When Li$_{2}$O (space group No. 63) is calculated with r2SCAN, the mass density is 1.96 g/cm^3, the energy relative to competing phases is 56 meV per atom and the atomization energy per atom is 3.92 eV per atom. As measured, Li2O (Fm-3m) has a density of 2.012 g/cm³ (given as specific gravity). As measured, Li2O (cubic, Fm-3m) has a cohesive energy of 4.0355 eV per atom (0 K).

We ran r²SCAN+rVV10 on Tl$_{2}$SiF$_{6}$ (space group No. 225) and found that its mass density is 6.32 g/cm^3, its energy relative to competing phases is 8 meV per atom and its atomization energy per atom is 4.54 eV per atom. As measured, Tl2SiF6 (Fm-3m) has a density of 5.72 g/cm³.